DFT results

## ZrNbSb (I4/mmm)
PBEsol results
heat of formation: -0.58 eV per atom

## ZnH$_{6}$C$_{5}$O$_{4}$ (No. 13)
r2SCAN+rVV10 results
heat of formation: -0.70 eV per atom

## Gd$_{3}$AuO$_{6}$ (No. 2)
r²SCAN results
heat of formation: -2.90 eV per atom

## Li3Cu2Zn4 (P-3m1)
r2SCAN+rVV10 results
heat of formation: -0.16 eV per atom

## half-Heusler ScAuSn (F-43m)
r2SCAN+rVV10 results
heat of formation: -0.86 eV per atom

## Cr$_{2}$UO$_{6}$ (No. 162)
r2SCAN+rVV10 results
heat of formation: -2.86 eV per atom

## Hf$_{36}$Ni (No. 164), no spin
r²SCAN results
heat of formation: 0.04 eV per atom

## Ca$_{2}$NdNbO$_{6}$ (No. 14)
r²SCAN results
heat of formation: -3.29 eV per atom

## Nb$_{6}$OsPt (No. 200)
r²SCAN results
heat of formation: -0.40 eV per atom

## CaAl4O7 (C2/c)
r²SCAN results
heat of formation: -3.32 eV per atom
measured: formation enthalpy -3999.1 kJ/mol (298 K)

## Ni$_{3}$Zn (No. 139)
r²SCAN results
heat of formation: -0.11 eV per atom

## Ti8N5 (R-3m)
r²SCAN results
heat of formation: -1.60 eV per atom

## MnFeAl (No. 164), no spin
r²SCAN results
heat of formation: 0.17 eV per atom

## Nb3Te (Pm-3n)
r2SCAN+rVV10 results
heat of formation: -0.26 eV per atom

## TaMn$_{2}$B$_{4}$ (No. 71)
r²SCAN results
heat of formation: -0.60 eV per atom

## TlTb$_{5}$Te$_{4}$ (No. 87)
r2SCAN+rVV10 results
heat of formation: -1.42 eV per atom